Computed values

With LAK on r2SCAN geometries, we obtain for an O atom (bonded to 2 In and 1 Zn; 3.66 Å from the defect) at interstitial H (charge -1; as a hydroxyl; nearest metals Zn at 2.6 Å, Ga at 2.7 Å, In at 2.7 Å, In at 2.7 Å and Zn at 3.1 Å) in a-InGaZnO (In:Ga:Zn = 2:1:1) (remark: such values missed their lab check; a learned potential made the glass; it may ionize in a larger cell; metals trap two of the electrons, and in HSE06 such forms are almost never as stable as charge +1) an oxygen-17 quadrupolar coupling C_Q of 5.60 MHz. Calculations on the reaction Se-Se + H2 → Se-H + H-Se of one molecule with one Se-Se bond in GeSe<sub>2</sub> glass (at one 2.31 Å bond picked for a low transition state and for a low product, with the attacked Se bonded to 1 Se and 1 Ge, and the leaving Se to 1 Se and 1 Ge at an angle of 100° to the bond, in the product) with r2SCAN+rVV10 (remark: a learned potential made the glass) yield a separation between the attacked Se and the departing Se of 3.80 Å, a d(Se–H) between the attacked atom and the attacking atom from the molecule of 1.50 Å, a distance d(H–H) between the molecule's attacking atom and the atom being transferred of 3.25 Å and a Se···H distance (leaving atom to transferred atom) of 1.47 Å. With LAK on r2SCAN geometries, we obtain for a Ga atom (bonded to 5 O; 3.49 Å from the defect) at an O vacancy holding one H (charge +1; as H on metal; the missing O was bonded to 1 In and 2 Ga; nearest metals Ga at 1.9 Å, Ga at 2.1 Å, In at 2.2 Å, Ga at 3.6 Å and Ga at 3.6 Å) in amorphous In-Ga oxide (In:Ga = 1:5) (remark: such values missed their lab check; a learned potential made the glass) a ⁷¹Ga QCC (C_Q) of 18.4 MHz. Calculations on InSb (F-43m) with P on 3.12% of the Sb sites (4.5×10²⁰ cm⁻³) (periodic array of neutral dopants, at the undoped r2SCAN+rVV10 lattice, no spin-orbit coupling) with TASK on r2SCAN geometries (remark: the same calculation in HSE06 missed its lab check) yield a calculated doping-induced band gap change between the host-like band edges of -0.058 eV. Calculations on an O atom (bonded to 2 Ga and 1 Zn; 3.43 Å from the defect) at an O vacancy holding two H (charge +2; as one H on metal and a hydroxyl; the missing O was bonded to 2 Ga and 1 Zn; nearest metals Zn at 1.7 Å, Ga at 1.8 Å, Ga at 3.1 Å, Ga at 3.3 Å and Ga at 3.3 Å) in amorphous gallium-zinc oxide (2:1 Ga:Zn) with r2SCAN (remark: such values missed their lab check; a learned potential made the glass; includes a lasting rearrangement of the glass) yield an oxygen-17 quadrupolar coupling C_Q of 4.89 MHz and an EFG asymmetry parameter η of 0.76. Calculations on the gas-phase oxidative addition IrCp + NH3 → IrH(NH2)Cp with ωB97X-D3(BJ) yield a 298 K reaction entropy at 1 bar of -178.4 J/(mol K) and a ΔZPE_rxn of 8.8 kJ mol⁻¹. Calculations on a vacancy of C next to interstitial H in 4H-SiC (space group P63mc) (on the hexagonal site of C, net spin 0 μB at charge +3 and 1 μB at charge +2, in a metastable form at charge +3) with r2SCAN (remark: one charge is never the lowest (negative U); other motions may carry the capture; the carrier changes its orbital on the way; one vibration describes it poorly; such barriers missed their lab check, and real ones can be far lower) yield a Marcus electron-capture barrier, q = +3 of 0.86 eV. Calculations on the band of the Hf-O stretch of OH bonded to Al and Hf (mixed with the Al-O stretch of OH bonded to Al and Hf; one mode per cell) at the reacting site after the step Hf-O-H* + AlMe3 → Hf-O-AlMe2* + CH4 (earlier: HfCl4 binds at O-H and loses Cl as HCl, then H2O replaces the grafted group's Cl with OH, releasing HCl (three times)) on α-cristobalite SiO2(101) with 4.9 single silanols per nm² (1.6 nm² cell) with PBEsol (remark: not checked against measurements; the product may have lower forms) yield an IR intensity per cell with the field normal to the surface of 27 km/mol. With r2SCAN ΔSCF on HSE06 geometries, we obtain for a Si atom (bonded to 3 O at 1.62 to 1.64 Å and 1 Si at 2.41 Å; 1.3 Å from the defect's centre; 2.6 Å into the amorphous SiO2 from the interface) at an O vacancy (charge 0; 3.4 Å into the amorphous SiO2 from the interface) in a stack of SiO2 on Si0.75Ge0.25(110) strained to Si (remark: atoms' shifts narrowly missed their lab check; one small model of the interface; the frozen core made Si's shifts 12% too large in test molecules) a Si 2p CLS vs. the same atom with the defect absent of -0.59 eV. With r2SCAN+rVV10, we obtain for a single Al adatom on TiN(111) with 1 ML of F occupying the sites of the next N layer (remark: this method missed its lab check on metal adatoms; the adatom is metastable, as it's lower once it enters or rearranges the surface; an idealized termination) an energy of adsorption from the free atom (negative for stable adsorption) of -1.073 eV. Calculations on a Mo-for-In substitution (Mo<sub>In</sub>) in indium nitride InN (charge +3) with r2SCAN + T-matrix (remark: not checked against measurements; the defect's scattering is probably a little low; a charged defect's resonance can depend on the cell's size; the change in the bonds probably reaches beyond the atoms calculated) yield a lowest resonant phonon-scattering frequency, sharp or broad, from the scattering phase shifts of 5.6 THz. Calculations on a Cl atom (in Cl5W; bonded to W; Cl-W 2.27 Å; one of 2 alike) of reacted WCl6 (split into Cl5W (on Co and Si) and Cl (on Si)) on bare CoSi2(111), ending in a Si-Co-Si trilayer (coverage 0.91 per nm²) with r2SCAN ΔSCF on r2SCAN+rVV10 geometries (remark: not checked against measurements; other products may be lower) yield a Cl 2p3/2 binding energy shift relative to Cl bonded to W in gas-phase WCl<sub>6</sub> (work function of the adsorbate-free surface added) of -2.45 eV, a Cl 2p3/2 BE shift, initial-state part (adsorbate-free surface WF added, reference: Cl bonded to W in gas-phase WCl<sub>6</sub>) of -0.11 eV and a Cl 2p3/2 BE shift due to final-state effects, referenced to Cl bound to W in WCl<sub>6</sub> vapor (WF of the adsorbate-free surface added to the BE) of -2.34 eV. Calculations on H at an interstitial site in a-InGaZnO<sub>4</sub> (mean over samples, Fermi level at the conduction band minimum, against ½H2) with HSE06 (relaxed in HSE06) (remark: a learned potential made the glass; the activation energy is too high, to judge by measurements) yield a formation plus migration energy for long-range diffusion, from the lowest-energy site, charge state +1 of 0.31 eV. With r2SCAN with HSE06 band edges, we obtain for a Ce-for-Li substitution (Ce<sub>Li</sub>) in ferroelectric LiTaO<sub>3</sub> (remark: less sure for a partly filled d or f shell; the host's gap is unsure; not checked against measurements) a transition level ε(+3/+2) measured from the VBM of 3.12 eV and a transition level ε(+3/+2) measured down from the CBM of 2.32 eV. Calculations on the reaction Si2H6* → SiH3SiH2* + H* on Co/Si-terminated CoSi(100) precovered with 13.7 Si per nm² (1.17 nm² cell) with optB88-vdW//rev-vdW-DF2 (remark: the same calculation in rev-vdW-DF2 missed its lab check on clean surfaces' barriers) yield a reaction barrier measured from the adsorbed reactant of 0.58 eV, an activation energy of the reverse reaction from the separately adsorbed products of 1.67 eV and an apparent activation energy relative to the gas-phase reactant of 0.09 eV. Calculations on a Li-for-Zn substitution (Li<sub>Zn</sub>) in zinc selenide ZnSe (charge -1) with r2SCAN (remark: such values missed their lab check, which had only other elements) yield an initial-state E<sub>B</sub>(defective) − E<sub>B</sub>(pristine) for Se 3d, averaged over 4 atoms 2.5 Å from the defect center of -0.82 eV and an initial-state E<sub>B</sub>(defective) − E<sub>B</sub>(pristine) for Zn 2p, averaged over 12 atoms 4.0 Å from the defect center of -0.39 eV. Calculations on an adsorbed Rh monomer at a type-B step (triangular microfacet) on Ir(111) with r2SCAN+rVV10 (remark: the program warned about an electronic state) yield an adatom energy at the step bottom relative to the terrace of -1.052 eV. With ωB97M(2) with measured sublimation enthalpies, we obtain for the reaction Pt(PF3)4(g) + 4 H2O2(g) → Pt(s) + 4 POF3(g) + 4 H2O(g) (remark: the same calculation in ωB97M-V missed its lab check) an enthalpy of reaction at 298 K of -14.49 eV. With RPBE//rev-vdW-DF2, we obtain for the reaction MoO2(acac)2* + O* → MoO2(acac)* + CH3C(O)2CHC(CH3)O* on Mo(321) precovered with 7.8 O per nm² (1.67 nm² cell, acac: acetylacetonate) (remark: the clean surface was searched harder than the layer; only an estimate, as no saddle converged; it binds differently on the clean surface; the clean surface's cell may differ in width; the clean surface's value is doubtful) a ΔE<sub>TS</sub> relative to the clean surface (gas-phase reference for both) of 4.15 eV. With RPBE//r2SCAN+rVV10, we obtain for the etch step (*Si)SiI3 + I(g) → *Si• + SiI4(g) (I• breaking the last Si-Si back bond; once the site has reacted with 2 HI) on Si(111), with one H on each top Si atom (1.15 nm² cell) (remark: not checked against measurements; other bonds change too; the path was followed in a higher electronic state) an energy to desorb the gaseous product of -0.32 eV. With r2SCAN+rVV10, we obtain for a Zr atom (bonded to 4 N, and to Cu of the surface) of intact adsorbed Zr(NEtMe)4 on uncovered (111) face of copper (coverage 0.67 per nm²) a smallest bond length d(Zr–N) of 2.06 Å, a maximum Zr–N bond length of 2.18 Å, a r(Zr_ads–Cu_surf) of 3.08 Å and a vertical distance above the highest heavy atom of the adsorbate-free surface of 2.9 Å. Calculations on Cu substituting for Ce in ceria (CeO$_{2}$) (space group Fm$\bar{3}$m, No. 225) with HSE06 (remark: this charge state isn't settled) yield a Cu–O nearest-neighbour bond length for charge +5 of 1.84 Å, a displacement of Cu from the lattice site in charge state +5 of 1.16 Å, a Cu–O nearest-neighbour bond length for charge +4 of 1.98 Å, a displacement of Cu from the lattice site in charge state +4 of 1.06 Å, a Cu–O nearest-neighbour bond length for charge +2 of 1.82 Å and a displacement of Cu from the lattice site in charge state +2 of 1.16 Å. Calculations on Al(C<sub>2</sub>H<sub>5</sub>)<sub>2</sub>F(ads) → Al(C<sub>2</sub>H<sub>5</sub>)<sub>2</sub>(ads) + F(ads) on Al-terminated NiAl(100) with optB88-vdW//rev-vdW-DF2 (remark: this method puts whole depositions too far uphill) yield a Δ<sub>r</sub>E for separately adsorbed species of -0.11 eV. Calculations on the bimolecular gas-phase abstraction step CH<sub>3</sub> + VOCl<sub>3</sub> → CH<sub>3</sub>Cl + VOCl<sub>2</sub> with CCSD(T)//ωB97X-D3(BJ) (remark: the same calculation in ωB97M-V missed its lab check on activation energies; its basis overbinds saddles with such heavy atoms, so the barrier is probably too low) yield a ΔH‡(298 K) relative to separated reactants on the doublet surface of 23.3 kJ mol⁻¹.